DFT results

cubic Cs<sub>2</sub>YAgCl<sub>6</sub> (cesium yttrium silver chloride) in Fm-3m, No. 225, +2% biaxial strain in the (001) plane, other dimensions held by PET-OMAD-S (machine-learned potential) → energy relative to the unstrained cell 4.385 meV/atom, mean in-plane stress, positive in tension 1.088 GPa
rhombohedral Ta<sub>3</sub>W<sub>2</sub>C<sub>5</sub> (tantalum tungsten carbide) in R-3m, No. 166, +3% biaxial strain in the (0001) plane, other dimensions held by PET-MAD-S 1.6 (machine-learned potential) → energy relative to the unstrained cell 37.20 meV/atom, mean in-plane stress, positive in tension 17.68 GPa
monoclinic Ge<sub>2</sub>BiSbTe<sub>5</sub> in Cm, No. 8, +3% biaxial strain in the (010) plane by PBE → energy relative to the unstrained cell 8.288 meV/atom, mean in-plane stress, positive in tension 1.171 GPa
orthorhombic Al<sub>3</sub>P<sub>2</sub>As in Imm2, No. 44, +0.8% biaxial strain in the (001) plane by PBE → energy relative to the unstrained cell 0.999 meV/atom, mean in-plane stress, positive in tension 0.939 GPa
SnGe3 in P-3m1, +1.6% biaxial strain in the (0001) plane by r2SCAN → energy relative to the unstrained cell 5.807 meV/atom, mean in-plane stress, positive in tension 2.167 GPa
CePd₂Ga₂ in #129, +0.75% (110) biaxial strain by PET-OMat-S (machine-learned potential) → energy relative to the unstrained cell 0.154 meV/atom, mean in-plane stress, positive in tension 0.173 GPa
trigonal Co-Ni-Cu compound Co<sub>3</sub>Ni<sub>4</sub>Cu<sub>3</sub> in P3m1, No. 156, -1% biaxial strain in the (0001) plane by MACE-MPA-0 (machine-learned potential) → energy relative to the unstrained cell 2.800 meV/atom, mean in-plane stress, positive in tension -4.128 GPa
ordered MoS<sub>0.5</sub>Se<sub>1.5</sub>, isolated sheet, +0.75% biaxial strain in its plane by CHGNet 0.3.0 (machine-learned potential) → energy relative to the unstrained cell 1.507 meV/atom, mean in-plane stress, positive in tension 1.004 N/m
tetragonal ordered Hf<sub>0.5</sub>Ti<sub>0.5</sub>O<sub>2</sub> in I-4m2, No. 119, -2.4% biaxial strain in the (001) plane, other dimensions held by MACE-MPA-0 (machine-learned potential) → energy relative to the unstrained cell 21.05 meV/atom, mean in-plane stress, positive in tension -11.47 GPa
monoclinic FeCaSi<sub>2</sub>O<sub>6</sub> in C2/c, No. 15, +1% biaxial strain in the (100) plane by PET-OMat-S (machine-learned potential) → energy relative to the unstrained cell 0.948 meV/atom, mean in-plane stress, positive in tension 1.238 GPa
rhombohedral Al<sub>2</sub>NP in R3m, No. 160, -3% biaxial strain in the (0001) plane by PBEsol → energy relative to the unstrained cell 18.48 meV/atom, mean in-plane stress, positive in tension -5.276 GPa
Li3Cd in Fm-3m, +0.75% uniaxial strain along [111] by LDA → energy relative to the unstrained cell 0.175 meV/atom, uniaxial stress, positive in tension 0.443 GPa
rhombohedral Ca<sub>2</sub>NBr in R-3m, No. 166, +1.5% biaxial strain in the (0001) plane by rev-vdW-DF2 → energy relative to the unstrained cell 3.995 meV/atom, mean in-plane stress, positive in tension 2.114 GPa
tetragonal HfO<sub>2</sub>, +2% biaxial strain in the (001) plane, other dimensions held by PBE → energy relative to the unstrained cell 15.36 meV/atom, mean in-plane stress, positive in tension 10.78 GPa
orthorhombic TiCr<sub>2</sub>Ge<sub>6</sub> (titanium chromium germanide) in C222, No. 21, -3% biaxial strain in the (001) plane by PET-OMat-S (machine-learned potential) → energy relative to the unstrained cell 18.95 meV/atom, mean in-plane stress, positive in tension -7.403 GPa
Pb3Cd3S2Se4 in P4mm, +1.6% biaxial strain in the (110) plane by r2SCAN → energy relative to the unstrained cell 4.339 meV/atom, mean in-plane stress, positive in tension 1.736 GPa
MoSe<sub>2</sub> (molybdenum selenide), isolated sheet, -0.5% biaxial strain in its plane by CHGNet 0.3.0 (machine-learned potential) → energy relative to the unstrained cell 0.699 meV/atom, mean in-plane stress, positive in tension -0.748 N/m
CuPt-ordered InGaP2 in R3m, -1% biaxial strain in the (0001) plane by PET-OMAD-S (machine-learned potential) → energy relative to the unstrained cell 2.013 meV/atom, mean in-plane stress, positive in tension -1.452 GPa
hawleyite (CdS), -0.75% uniaxial strain along [111] by RPBE → energy relative to the unstrained cell 0.300 meV/atom, uniaxial stress, positive in tension -0.466 GPa
AuCuSn2 in P-3m1, -3% uniaxial strain along [0001] by PBEsol (remark: doubtful) → energy relative to the unstrained cell 9.597 meV/atom
trigonal TiSi<sub>2</sub>TaC<sub>4</sub> in P3m1, No. 156, +0.8% biaxial strain in the (11-20) plane by PET-OMAD-S (machine-learned potential) → energy relative to the unstrained cell 1.871 meV/atom, mean in-plane stress, positive in tension 3.107 GPa
SnSb<sub>2</sub>Te<sub>4</sub>, isolated sheet, +3% biaxial strain in its plane by PBE → energy relative to the unstrained cell 12.29 meV/atom, mean in-plane stress, positive in tension 2.616 N/m
trigonal ordered Sn<sub>0.5</sub>Si<sub>4.5</sub>C in P3, No. 143, +2% biaxial strain in the (0001) plane, other dimensions held by PET-OMAD-S (machine-learned potential) → energy relative to the unstrained cell 11.26 meV/atom, mean in-plane stress, positive in tension 5.096 GPa
tetragonal Fe-Mn-Pt-Ni compound Fe<sub>3</sub>MnPtNi in P4mm, No. 99, -1.5% biaxial strain in the (001) plane by PET-OMat-S (machine-learned potential) → energy relative to the unstrained cell 5.039 meV/atom, mean in-plane stress, positive in tension -4.965 GPa